DFT results

Calculations on a F–B defect pair (F_C–B_C) in 4H-SiC (4H polytype, charge +1, spin 1/2, on the quasi-cubic site of C and the quasi-cubic site of C, about C1 symmetry, nucleus: C with 4 Si at 1.84 to 1.89 Å, 1.84 Å from the atom with the most spin) with r2SCAN on HSE06 geometries (remark: this charge is never the stable one; in a test radical the isotropic part was over 25% off the all-electron value) yield an isotropic ¹³C hyperfine coupling constant of 11.9 MHz and an anisotropic ¹³C HFC A_aniso (A∥ = A_iso + 2A_aniso) of 3.34 MHz.

Calculations on substitutional Cu (Cu_C) in cubic diamond (C) (charge 0, spin 3/2, about Td symmetry, nucleus: C with 4 C at 1.54 to 1.55 Å, 2.96 Å from the atom with the most spin, mean of 12 alike) with HSE06 yield an isotropic ¹³C hyperfine coupling constant of 2.30 MHz, an anisotropic ¹³C HFC A_aniso (A∥ = A_iso + 2A_aniso) of -0.39 MHz, a N↑ − N↓ in the atom's Voronoi cell of 0.011 electrons, an atomic s spin population ρ_s (PAW sphere) of 0.001 electrons and a net p-electron spin within the atom's projector augmented-wave sphere of 0.008 electrons.

With HSE06, we obtain for a N–C defect pair (N_i–C_Si) in Si-I (charge 0, spin 1/2, about C1 symmetry, nucleus: C with 4 Si at 1.91 to 2.01 Å, part of the defect, 1.91 Å from the atom with the most spin) an isotropic ¹³C hyperfine coupling constant of 31.7 MHz, an anisotropic ¹³C HFC A_aniso (A∥ = A_iso + 2A_aniso) of 2.51 MHz, a N↑ − N↓ in the atom's Voronoi cell of 0.034 electrons, an atomic s spin population ρ_s (PAW sphere) of 0.004 electrons and a net p-electron spin within the atom's projector augmented-wave sphere of 0.009 electrons.